linear response in r²SCAN gives L10 PtHg a λep (r2SCAN) of 0.19.